First-principles data

When the point defect Nb_Ga in ordered Ga₀.₇₅Al₀.₂₅P (space group P4̄3m) (atomically ordered alloy) is calculated with DFT (r2SCAN) (remark: the spin is unsure), the number of unpaired electrons in the +2 charge state is 0.0, the number of unpaired electrons in the +1 charge state is 1, the number of unpaired electrons in the 0 charge state is 2, the local magnetic moment on the Nb atom in charge state +1, within its PAW sphere is 0.68 μ_B and the local magnetic moment on the Nb atom in charge state 0, within its PAW sphere is 1.27 μ_B.